DFT results

r2SCAN on HSE06 geometries run on monoclinic zirconium(IV) oxide in P2₁/c, F-F pair (F_{O}–F_{O}), charge +1, spin 1/2, on the O site with 3 Zr at a mean 2.09 Å and the O site with 3 Zr at a mean 2.09 Å, about C1 symmetry, nucleus: Zr with 7 O at 2.07 to 2.30 Å, 3.33 Å from the atom with the most spin (remark: not checked against measurements) finished: quadrupole coupling eQVzz/h of ⁹¹Zr = -21.0 MHz